BiGeSb₃Te₇ in No. 156, -4.5% biaxial (112̄0) strain at constant perpendicular cell length by rev-vdW-DF2 => computed band gap 0.00 eV
CGePbSn in No. 115, -2.4% biaxial (001) strain at constant perpendicular cell length by PBE => computed band gap 0.00 eV
K₆S₄Zn in No. 186, with the lattice vectors of K₆ZnSe₄ by HSE06@PBE => computed band gap 2.72 eV
Si2N2O in Cmc21, -1.5% biaxial strain in the (001) plane by HSE06@PBE => computed band gap 6.75 eV